Formula; Symmetry; Method; Remark; Volume [Å³/atom]
ordered Cd₀.₄Hg₀.₆Se₀.₄Te₀.₆; Cm, #8; r2SCAN meta-GGA; -; 32.8
InVO3; Pnma; SevenNet-0 (machine-learned potential); -; 11.5
As₄Fe₃Li₄MnO₁₆; Pm, #6; r2SCAN meta-GGA; not the ground state; 11.2
CoNiSi₂; Pmm2, #25; SevenNet-0 (machine-learned potential); -; 11.7